Cu2O(100) with 5.6×10¹⁴ cm⁻² bridging OH (copper native oxide model), reaction O-H* + Ru(C6H6)(chd) → O-Ru(C6H6)(chd·H)* (Ru(C6H6)(chd) = (benzene)(1,3-cyclohexadiene)ruthenium), simulation cell cross-section 1.43 nm² / r²SCAN+rVV10 / dTS(H–C) of the bond formed in the reaction: 1.14 Å / dTS(Ru–O) of the bond formed in the reaction: 2.97 Å / dTS(O–H) of the bond cleaved in the reaction: 1.86 Å / lower limit on the imaginary-mode wavenumber at the TS: 97 1/cm
a-SiO2 with a surface OH coverage of 4.1 per nm², reaction O-H* + RuCpEt(CO)2 → O-RuEt(CO)2* + CpH (RuCpEt(CO)2 = dicarbonyl(cyclopentadienyl)(ethyl)ruthenium), simulation cell cross-section 1.45 nm² / r²SCAN+rVV10 (remark: one patch of a glass that a learned potential made; the reference surface relaxed to a lower form; the slab has a lower form) / dTS(H–C) of the bond formed in the reaction: 1.25 Å / dTS(Ru–O) of the bond formed in the reaction: 3.34 Å / dTS(O–H) of the bond cleaved in the reaction: 1.61 Å / lower limit on the imaginary-mode wavenumber at the TS: 202 1/cm
OH-terminated amorphous Ta2O5 (4.7 OH/nm²), reaction O-H* + AlMe2Cl → O-AlMeCl* + CH4 (first ligand exchange), periodic surface cell, 1.27 nm² / r²SCAN+rVV10 (remark: one patch of a glass that a learned potential made) / d(H–C) at the TS (bond formed): 1.43 Å / d(Al–O) at the TS (bond formed): 1.81 Å / TS bond length of the O–H bond that is cleaved: 1.22 Å / TS bond length of the Al–C bond that is cleaved: 2.09 Å / lower bound on ν‡ (imaginary mode, absolute value): 1012 1/cm
β-Si3N4(0001) with 6.0 surface NH2 and 6.0 surface NH species per square nanometre, reaction N-H* + AlMe3 → N-AlMe2* + CH4 (first ligand exchange), periodic surface cell, 1.50 nm² / r²SCAN+rVV10 / d(H–C) at the TS (bond formed): 1.44 Å / d(Al–N) at the TS (bond formed): 1.91 Å / TS bond length of the N–H bond that is cleaved: 1.35 Å / TS bond length of the Al–C bond that is cleaved: 2.18 Å / lower bound on ν‡ (imaginary mode, absolute value): 1374 1/cm